Simulation summary

DFT (r2SCAN) run on antipolar orthorhombic (Pbca) HfO2 with Al on 6.25% of the cation sites and P on 6.25% of the cation sites, stress-free, one quasi-random Hf28Al2P2O64 cell (remark: not checked against measurements) finished: shortest axis of the pseudocubic unit cell = 5.015 angstrom, pseudocubic lattice parameter bpc, with apc ≤ bpc ≤ cpc = 5.071 angstrom, largest pseudocubic lattice parameter = 5.165 angstrom
r2SCAN+rVV10 run on europium-doped Hf₀.₅Zr₀.₅O₂, antipolar orthorhombic phase (Pbca), 6.25% of cation sites doped, 1.56% of oxygen sites vacant as compensation, fully relaxed, single Hf₁₅Zr₁₅Eu₂O₆₃ SQS (remark: not checked against measurements) finished: shortest axis of the pseudocubic unit cell = 5.033 angstrom, pseudocubic lattice parameter bpc, with apc ≤ bpc ≤ cpc = 5.099 angstrom, largest pseudocubic lattice parameter = 5.260 angstrom